Computed values

crystal; symmetry; system; functional; remark; result
Zn2PtTa; #99; (110) face, 6.0-Å-thick slab; r2SCAN+rVV10+SOC; -; average DOS within approximately ±0.2 eV of the Fermi level 0.469 states/eV per atom
InSr; #12; -; DFT-PBEsol; -; average DOS within approximately ±0.4 eV of the Fermi level 0.489 states/eV per atom
Pt6Rh2Ru; #12; (001) face, 7.8-Å-thick slab; DFT (r2SCAN); -; average DOS within approximately ±0.2 eV of the Fermi level 1.622 states/eV per atom
NbTa4; #87; (001) face, 8.2-Å-thick slab; r2SCAN+SOC; doubtful: it includes the strain energy of another functional's geometry; surface formation energy 2.65 J/m²
CdBaOSe; #186; In substitutional on Cd (In_Cd), on 1 of 8 sublattice sites; r2SCAN+D4; doubtful: the moment doesn't fit the electron count, so bands are partly filled on this k-mesh; "M_tot per cell 0.556 Bohr magnetons; largest local magnetic moment (spin contribution) 0.053 Bohr magnetons"
Zr3Ba2O8; #12; neutral Li at an interstitial site (Li_i), 26-atom supercell, elemental reference states; DFT (r2SCAN); -; formation enthalpy 1.08 eV
Ga2BaSi2; #63; (110) face, 11.9-Å-thick slab; hybrid DFT (HSE06); doubtful: it includes the strain energy of another functional's geometry; surface formation energy 0.87 J/m²
Ru4Zr5Hf; #123; -; DFT (r2SCAN); -; average DOS within approximately ±0.2 eV of the Fermi level 0.488 states/eV per atom
Pb4GeTe5; #79; (110) face, 14.2-Å-thick slab; HSEsol; -; EA 3.30 eV
Rh4MgSr2As3; #21; -; DFT (LDA); -; average DOS within approximately ±0.4 eV of the Fermi level 0.560 states/eV per atom
YKTe2; #166; (10-10) face, 10.2-Å-thick slab; DFT-PBEsol; -; surface formation energy 0.90 J/m²
RuIrMo6Nb8; #69; -; BLYP; doubtful: it includes the strain energy of another functional's geometry; mixing enthalpy with respect to Pmmm Nb4Mo3Ru and Pmmm Nb4Mo3Ir -0.897 meV/atom
Pd9TiTe2; #123; neutral Ti-on-Te antisite defect (Ti_Te), 24-atom supercell, elemental reference states; MACE-MPA-0 (machine-learned potential); -; formation enthalpy -1.51 eV
SnInCu; #166; neutral Cu vacancy (V_Cu), 24-atom supercell, elemental reference states; DFT-PBEsol; -; formation enthalpy 0.31 eV
Ti5Pt5Ge3Si2; Cm; Ga substituting for Si (site 2 of 2), 1 in 6; DFT-PBEsol; -; "calculated widest DOS gap near the Fermi level EF 0.846 eV; calculated E_gap (HOMO-LUMO) 0.000 eV"
ZrBaO3; #167; (11-20) face, 8.9-Å-thick slab; DFT-PBEsol; -; VBM depth below vacuum 5.93 eV